Task: estimate the PBEsol on HSE06 geometries result for the Cl-Mg pair (Cl_O–Mg_Zr) in m-zirconium dioxide (charge -2, spin 1/2, on the O site with 3 Zr at a mean 2.09 Å, about C1 symmetry, nucleus: Zr with 6 O at 2.12 to 2.29 Å and 1 Cl at 2.48 Å, with the most spin) (remark: not checked against measurements).
Answer: quadrupole coupling eQVzz/h of ⁹¹Zr -14.6 MHz

Task: estimate the PBEsol on HSE06 geometries result for Ga on Hf's site next to Y on Hf's site in HfZrO4 in Pc (polar orthorhombic phase, Hf and Zr in alternate (001) planes, charge -1, spin 1/2, about C1 symmetry, nucleus: Zr with 7 O at 2.02 to 2.27 Å, 2.27 Å from the atom with the most spin) (remark: a lower, rearranged state exists).
Answer: quadrupole coupling eQVzz/h of ⁹¹Zr -32.2 MHz and net spin on the atom (in its Voronoi cell) -0.007 electrons